Sn-doped monoclinic ZrO2 (P21/c) with 37.5% of cation sites substituted, stress-free, one quasi-random Zr20Sn12O64 cell by DFT (r2SCAN) (remark: not checked against measurements; the monoclinic phase is strongly distorted) -> smallest of the three pseudocubic lattice parameters 5.050 angstrom, intermediate axis length of the pseudocubic unit cell 5.165 angstrom, pseudocubic long-axis length 5.502 angstrom
orthorhombic zirconia (ZrO2) (space group No. 29), Cl_{O} defect, on the 4a site with 3 Zr + 1 O neighbours at a mean 2.23 Å by DFT (r2SCAN) -> number of unpaired electrons in the +1 charge state 0.0, number of unpaired electrons in the 0 charge state 1, number of unpaired electrons in the -1 charge state 0.0
H2 adsorbed on Mo(110) precovered with 12.5 CO per nm², 1.12 nm² cell by optB88-vdW//rev-vdW-DF2 (remark: a rough estimate, and no saddle) -> penetration barrier through the adlayer, relative to the gas-phase molecule 0.40 eV
anatase cell of 8 TiO2 units in which yttrium replaces 1 of the titanium atoms and chlorine replaces 1 of the oxygen atoms, lowest arrangement found, stress-free, space group Cm, the ideal anatase cell's axes a ≤ b, single domain at 0 K and fixed strain by r²SCAN+rVV10 with PBEsol's Born charges and ε∞ (remark: this method missed its lab check; functionals give different space groups; the cell is polar, so this may be a frozen ferroelectric's response) -> relative permittivity ε_r in the a direction from the D–E chord between ±1 MV/cm 81.9, polarization change ΔP along a under an applied field of 1 MV/cm 7.17 μC/cm2, energy storage density at 1 MV/cm along the a axis 2.61 J/cm³